TiWMoAl in #216 by r²SCAN → electronic DOS in a window of about ±0.2 eV centered on the Fermi energy 1.062 states/eV per atom, mean magnitude of the group velocity on the Fermi surface 2.581 10⁵ m/s
ZrS2 in Fd-3m by GW (G0W0@r2SCAN) → calculated energy gap 1.43 eV [measured: ZrS2 (phase not stated): band gap = 1.68 eV (indirect)]
Ti2W2C3 in #160 by HISS → electronic DOS in a window of about ±0.4 eV centered on the Fermi energy 0.279 states/eV per atom
CdZn7S7Se in Pm, neutral S vacancy (site 4 of 7), 32-atom cell by DD-RSH-CAM → calculated largest gap near E_F 2.697 eV, calculated energy gap between occupied and unoccupied states 2.697 eV
Sr5SSe4 in #139, (100) surface, film thickness 8.7 Å by HSE → calculated E_g (direct) 2.717 eV
CsCd4P3 in #123, neutral Cd_i, 32-atom simulation cell by TM → calculated largest gap near E_F 0.214 eV, calculated energy gap between occupied and unoccupied states 0.000 eV
TiTaMo3 in Fmm2, (010) surface, 6.8 Å film by r²SCAN → work function 4.78 eV
HgSbAs in #156, (11-20) surface, film thickness 4.0 Å by r²SCAN → calculated energy gap 0.29 eV